crystal & space group & system & theory & remark & residual resistivity in the dilute limit [μΩ cm per at.%] \\
\hline
cobalt disilicide & Fm-3m, cubic & single additional Sn atom, having replaced one Si by kick-out, that Si pushed off its site & RPBE + defect scattering theory & not checked against measurements; less reliable, as a host atom has left its site & 17.6 \\